DFT results

1. low-density amorphous InGaZnO<sub>4</sub> (5.53 g/cm³), O atom (bonded to 1 In and 2 Ga at 1.86 to 2.16 Å), sample 8, generated by quenching, no defect introduced: r2SCAN with semicore states (remark: such values missed their lab check; a learned potential made the glass) ¹⁷O quadrupolar coupling constant C_Q 4.37 MHz
2. the gas-phase dissociation MoH2F4⁻ → MoHF4 + H⁻: ωB97M-V//ωB97X-D3(BJ) (remark: not checked against measurements) reaction energy for dissociation at 0 K 4.16 eV
3. Ge-doped GaAs (F-43m, 8.1×10²⁰ cm⁻³, 3.7% of As sites substituted), periodically repeated neutral dopants, lattice constants fixed at the undoped r2SCAN values, no SOC: HSE06 on r2SCAN geometries (remark: this method missed its lab check) Moss–Burstein shift from rigid-band doping of the pure host to the same hole concentration 0.480 eV, rigid-band m*<sub>opt</sub> of the dopant-free host at matched hole concentration 0.408 m₀, unscreened plasma energy of the undoped host in the rigid-band approximation at the same hole concentration 1.66 eV
4. the gas-phase ligand exchange BBr3 + Zn(C2H5)2 → BBr2CH2CH3 + Zn(C2H5)Br: ωB97X-D3(BJ) R_B–Br (reacting bond in reactant 1) 1.89 angstrom, MBO of the reacting B–Br bond in reactant 1 1.38, q<sub>Hirshfeld</sub>(B) in the first reactant 0.09 e, length of the zinc–carbon bond that reacts in the second reactant 1.96 angstrom, MBO(Zn–C) for the reacting bond in the second reactant 0.97, net atomic charge of Zn in the second reactant from Hirshfeld analysis 0.48 e